First-principles data

InGaZnO₄ (amorphous, low density, 5.53 g/cm³), In atom (bonded to 5 O; to 6 O without the defect; 3.84 Å from the defect) at interstitial H (charge -1; as H on metal; nearest metals Ga at 1.5 Å, Ga at 2.5 Å, Zn at 2.8 Å, Ga at 3.3 Å and Ga at 3.4 Å); r2SCAN meta-GGA (remark: such values missed their lab check, which had only other elements; a learned potential made the glass; usually not the lowest form at this charge; includes a lasting rearrangement of the glass); ¹¹⁵In NQCC (C_Q): 295 MHz; electric-field-gradient (EFG) asymmetry η: 0.43